Crystal; Symmetry; Case; Method; Remark; Result
W_4 cluster on the clean m-HfO2(-111) surface; -; lowest-energy structure found, unreacted with the surface; rev-vdW-DF2; the same calculation in r2SCAN+rVV10 missed its lab check; "energy per atom relative to the bulk metal 3.07 eV; binding energy per atom against free atoms (positive if bound) 5.66 eV"
CH3CH2NHCH3 adsorbate on Ir(111); -; -; rev-vdW-DF2; this method missed its lab check; "adsorption energy (negative if bound) -1.57 eV; formation energy (against CH4(g), NH3(g) and H2(g)) 0.87 eV"
gaseous SnMe2I2⁻; -; doublet, anion of: diiododimethyltin; ωB97X-D3(BJ); -; "Hirshfeld charge on the Sn atom 0.24 e; Hirshfeld charge on each methyl ligand -0.20 e; Hirshfeld charge on each I atom -0.42 e; Hirshfeld spin population on the Sn atom 0.49; Hirshfeld spin population on each methyl ligand 0.07; Hirshfeld spin population on each I atom 0.19"
gas-phase DEA channel W(CO)2(NH3) + e⁻ → W(CO)2⁻ + NH3; -; -; B2GP-PLYP-D3(BJ)//ωB97X-D3(BJ); not checked against measurements; thermochemical threshold energy at 0 K -0.08 eV
surface reaction NbBr(ads) → Nb(ads) + Br(ads) on Si-terminated NbSi2(10-12); -; -; harmonic transition-state theory on RPBE//rev-vdW-DF2; -; "log10 of the forward rate constant in s⁻¹ (200 °C) -0.4; log10 of the forward rate constant in s⁻¹ (300 °C) 1.8; log10 of the forward rate constant in s⁻¹ (400 °C) 3.4"
interstitial H near the GeO2/Ge(001) interface; -; 0.8 Å into the amorphous GeO2 from interface 1, bonded to 1 O at charge +1, bonded to 1 O at charge -1, Fermi level at the VBM of Ge, against H2 molecules; r²SCAN; "one site in one model; the H stays a proton, with its electrons on the stack's own atoms; not checked against measurements"; formation energy (charge 0) 0.73 eV
C dangling bond (backed by three Si, a C adatom over a second-layer C) near the interface of nitrided SiO2 on the polar faces of 4H-SiC; -; 0.5 Å into the amorphous SiO2 from interface 1, the Si face, (0001), of 4H-SiC against nitrided SiO2, total charge +1, reaction: C-H + H on an anion → bare C + H2; r²SCAN; "one path at one site in one model; the bonds that change differ from those named; an end point may not be fully relaxed; more than one step, with one saddle converged; the path dips below its start; the reactants have a lower arrangement; the same calculation in HSE06 missed its lab check"; forward barrier 1.06 eV
gallium-doped wurtzite Al0.75Sc0.25N (8.33% of cation sites); -; zero stress, single Al32Sc12Ga4N48 SQS, homogeneous polarization switching via the nonpolar h-BN-like phase; r²SCAN+rVV10; not checked against measurements; "switching barrier 139.5 meV per formula unit; energy of the reversed state relative to the start, with the dopants left in place 5.3 meV per formula unit"
IrCl* dissociation to Ir* + Cl* at the Al/Ir-terminated IrAl(110) surface; -; -; harmonic transition-state theory on r²SCAN+rVV10//rev-vdW-DF2; the same calculation in rev-vdW-DF2 missed its lab check on barriers; "log10 of the forward rate constant in s⁻¹ (200 °C) 5.5; log10 of the forward rate constant in s⁻¹ (300 °C) 6.7; log10 of the forward rate constant in s⁻¹ (400 °C) 7.6; log10 of the backward rate constant in s⁻¹ (300 °C, per site at unit coverages) 11.9"
reaction Co(tmeda)(C2H5)Cl* → Co(tmeda)Cl* + C2H5* on Al/Co-terminated CoAl(110); -; tmeda: tetramethylethylenediamine; RPBE//rev-vdW-DF2; "the program warned about an electronic state; a lower path, on which other bonds change too, may exist; no saddle, as the path falls straight to the products"; energy of the proposed path's top above the adsorbed reactant 0.12 eV
α-AlF3(01-12) with one extra AlF3 formula unit; -; reaction Al(NMe2)2* + F* + HNMe2(g) → Al(NMe2)3* + HF(g) at the added Al atom (originally bonded to 5 F), 1.92 nm² surface cell; ωB97M-V//r²SCAN+rVV10; not checked against measurements; reaction energy of the ligand's uptake 1.23 eV
a-In–Ga–Zn–O with cation ratio In:Ga:Zn = 3:1:2; -; "Ga atom (bonded to 4 O; 3.36 Å from the defect) at an O vacancy (charge 0; the missing O was bonded to 2 In and 1 Ga; nearest metals Ga at 1.5 Å, In at 1.8 Å, In at 2.5 Å, Ga at 3.4 Å and Zn at 3.5 Å)"; r²SCAN; "not checked against measurements; a learned potential made the glass; with the core hole its sign may differ"; "initial-state Ga 1s binding-energy shift (relative to its element's mean in the defect-free film) -0.08 eV; initial-state Ga 1s binding-energy shift (relative to the same atom without the defect) -0.02 eV"
Ni2Al3; P-3m1, no. 164; (10-12) face, outer planes as cut: AlNi/Al/AlNi/AlNi at depths of 0.0/0.7/1.5/2.0 Å, axes: 4.0 × 4.0 × 4.9 Å; rev-vdW-DF2; not checked against measurements; work function 3.84 eV
surface decomposition of CH3F* to CH3* + F* on the Al termination of θ-CuAl2(001); -; -; optB88-vdW//rev-vdW-DF2; not checked against measurements; reaction energy (each species adsorbed separately) -2.56 eV
α-quartz SiO2; -; V_Si defect, charge -1, spin 1/2, about C1 symmetry, nucleus: O with 2 Si at 1.61 Å, 2.5 Å from the atom with the most spin; r²SCAN on HSE06 geometries; "this charge is never the stable one; in a test radical the isotropic part was over 25% off the all-electron value"; "isotropic ¹⁷O hyperfine coupling a -20.2 MHz; axial ¹⁷O hyperfine coupling b (A∥ = a + 2b) -8.78 MHz"
clean TiN (100) facet; -; "reaction Ru(tmm)(CO)3 → Ru(tmm)(CO)2* + CO* (Ru(tmm)(CO)3 = tricarbonyl(trimethylenemethane)ruthenium) at a full inhibitor layer of butylamine (bound by BuNH2 → C4H10N* + ½ H2; 5.6 per nm²), 1.78 nm² supercell"; rev-vdW-DF2//r²SCAN+rVV10; "not checked against measurements; from a constrained structure, not a true saddle; its electronic state is in doubt"; activation barrier (from the adsorbed state) 4.27 eV
W vacancy–H adatom complex in freestanding monolayer 2H-WS2; -; -; rev-vdW-DF2; -; most stable charge with Fermi level in mid gap 0.00 e
a-InGaZnO4; -; "Ga atom (bonded to 5 O; to 4 O without the defect; 3.13 Å from the defect) at interstitial H (charge +1; as a hydroxyl; nearest metals Ga at 2.4 Å, Ga at 2.5 Å, Zn at 2.7 Å, Ga at 3.0 Å and Ga at 3.1 Å)"; HSE06 on r²SCAN geometries; "such values missed their lab check; a learned potential made the glass"; quadrupole coupling C_Q of ⁷¹Ga 8.9 MHz
the reaction SiCl3F* → SiCl3* + F* on Si-terminated tetragonal MoSi2(112); -; -; RPBE//rev-vdW-DF2; -; energy of the transition state relative to the gas-phase reactant 1.56 eV
*C2H5 → *C2H4 + *H over Mo(111); -; -; harmonic transition-state theory on rev-vdW-DF2; this method missed its lab check on barriers; "log10 of the forward rate constant in s⁻¹ (200 °C) 8.9; log10 of the forward rate constant in s⁻¹ (300 °C) 9.6; log10 of the forward rate constant in s⁻¹ (400 °C) 10.1; log10 of the backward rate constant in s⁻¹ (300 °C, per site at unit coverages) 5.5"
a single Ru adatom at a B step (with a triangular microfacet) of Ni(111); -; -; transition-state theory on RPBE; "the same calculation in r2SCAN+rVV10 missed its lab check on barriers; the adatom is metastable, as it's lower once it enters or rearranges the surface"; "rate per path of descending the step by a hop (25 °C) 36 s⁻¹; rate per path of descending the step by a hop (100 °C) 5000 s⁻¹; rate per path of descending the step by a hop (250 °C) 1.4e+06 s⁻¹; rate per path of descending the step by a hop (400 °C) 3.1e+07 s⁻¹"
Ge; Fd-3m, no. 227; tin replacing germanium at the Shockley partial of 30° character, Burgers vector 1/6⟨112⟩, line along ⟨110⟩, glide plane (111), core structure: glide set, with its core atoms paired along the line, one defect per 16.1 Å of line; HSE06 on r²SCAN geometries; "the same calculation in r2SCAN missed its lab check in Si; an electronic state is unsure"; binding energy to the dislocation (positive if they attract, charge 0) 0.24 eV
CF adsorbate on Ru(0001); -; -; optB88-vdW//rev-vdW-DF2; the same calculation in rev-vdW-DF2 missed its lab check; formation energy (against CH4(g), HF(g) and H2(g)) 1.06 eV
H-covered Si(001)-2×1, calculated in a cell of four dimers; -; reaction H* + H* → H2(g) (recombinative desorption) at the two atoms of one dimer (Si-H and Si-H), 1.18 nm² surface cell; transition-state theory on HSE06-D3(BJ)//r²SCAN+rVV10 with a ωB97M-V cluster correction; r2SCAN+rVV10 missed its lab check on barriers; "log10 of the rate constant of crossing the barrier in s⁻¹ (400 °C) -7.5; log10 of the rate constant of crossing the barrier in s⁻¹ (600 °C) -2.7; log10 of the rate constant of crossing the barrier in s⁻¹ (800 °C) 0.3; log10 of the rate constant of crossing the barrier in s⁻¹ (1000 °C) 2.4"
boron-doped wurtzite GaN (16.7% of cation sites); -; fully relaxed, single Ga40B8N48 SQS; r²SCAN+rVV10; -; "density 5.966 g/cm³; effective polar phonon frequency (perpendicular to c) 582 cm-1; effective polar phonon frequency (along c) 522 cm-1"
wurtzite Al0.75Sc0.25N with Ca on 8.33% of the cation sites and Hf on 8.33% of the cation sites; -; stress-free, one quasi-random Al28Sc12Hf4Ca4N48 cell; r²SCAN; the same calculation in r2SCAN+rVV10 missed its lab check; "optical permittivity perpendicular to c 5.11; optical permittivity along c 5.37"
Mo-doped ZnO (P63mc, 6.25% of Zn sites substituted, 2.6×10²¹ cm⁻³); -; periodically repeated neutral dopants, lattice constants fixed at the undoped r2SCAN values, no SOC; r²SCAN; not checked against measurements; "mean energy of the third-lowest majority-spin Mo d level in the conduction band (above the valence band edge) 3.46 eV; bottom of the third-lowest majority-spin Mo d level in the conduction band (above the valence band edge) 3.03 eV; top of the third-lowest majority-spin Mo d level in the conduction band (above the valence band edge) 4.09 eV; filling of the third-lowest majority-spin Mo d level in the conduction band 0.0 %; share on Mo of the third-lowest majority-spin Mo d level in the conduction band 54 %"
single-layer WS2 stacked on polar single-layer CuGaP2Se6; -; 2×2 on 1×1 cells, the polar layer strained to fit; r²SCAN+rVV10; not checked against measurements; "biaxial strain of the CuGaP2Se6 layer 0.47 %; magnitude of the electrostatic potential step across a lone CuGaP2Se6 layer on this lattice 0.358 V; biaxial strain of the WS2 layer 0.00 %"
a Ge dangling bond (backed by three Si) near the interface of SiO2 on relaxed Si0.75Ge0.25(001); -; 0.5 Å into the Si0.75Ge0.25 from interface 2, total charge 0, reaction: Ge• + H2 → Ge-H + H; r²SCAN+rVV10; "one path at one site in one model; the same calculation in HSE06 missed its lab check"; "energy of the initial state relative to the neutral dangling bond alone and H2 in the gas -0.10 eV; reaction energy from separated reactants to separated products 1.47 eV"
cleavage of the NH2–O bond in gas-phase H2NO; -; -; B2GP-PLYP-D3(BJ)//ωB97X-D3(BJ); not checked against measurements; bond dissociation energy at 0 K 3.71 eV
Pmmn Cu3Al(100) under a thin melt-quenched SiO2 layer; -; layer of 39 atoms per nm², mean of 2 samples, 92 Å² surface cell, with the a axis shorter than b; r²SCAN; a learned potential made the layer; "mean Al-O bond length between added atoms and the substrate 1.77 Å; mean Cu-O bond length between added atoms and the substrate 2.30 Å; mean Cu-Si bond length between added atoms and the substrate 2.58 Å"
reaction Ta(N(CH3)2)5(g) + 2/3 Si3H8(g) → TaSi2(s) + 5 CH3NCH2(g) + 31/6 H2(g); -; -; ωB97M-V with measured sublimation enthalpies and rev-vdW-DF2's formation energy of the solid; this method missed its lab check; reaction enthalpy at 298 K 4.17 eV